HSEsol predicts that Br32Cd8CuIn15 in Cm has a volume of 32.2 Å³/atom. revTPSS predicts that GeNi4Si3 in P2_1/m has a volume of 12.0 Å³/atom. r²SCAN predicts that Al2SSi in I-42d has a volume of 21.6 Å³/atom. r²SCAN+rVV10 gives Ru3W in P-6m2 a volume of 14.0 Å³/atom.